r²SCAN+rVV10 run on clean copper (111) surface, reaction Ru(EtCp)2 → C14H17Ru* + H* (by C-H scission; Ru(EtCp)2 = bis(ethylcyclopentadienyl)ruthenium) at a full inhibitor layer of hexanethiol (bound by HexSH → C6H13S* + ½ H2; 6.1 per nm²), less one molecule per cell,, 1.48 nm² supercell (remark: an unconfirmed saddle; the inhibitors move aside, over an unknown barrier) finished: QTAIM charge of the reacting Cu atom at the transition state = 0.20 e, QTAIM charge of the reacting C atom at the transition state = -0.18 e, QTAIM charge of the reacting H atom at the transition state = -0.14 e
r²SCAN+rVV10 run on Cu₂O(100) with 5.6 bridging OH per 100 Å² (model for the native oxide on copper), reaction HfCl4 → HfCl3* + Cl* at a full inhibitor layer of ethanol (bound by EtOH + OH* → C2H5O* + H2O; 5.6 per nm²), less one molecule per cell,, 1.43 nm² supercell finished: QTAIM charge of the reacting Cu atom at the transition state = 0.56 e, QTAIM charge of the reacting O atom at the transition state = -1.24 e, QTAIM charge of the reacting Hf atom at the transition state = 2.47 e, QTAIM charge of the reacting Cl atom at the transition state = -0.68 e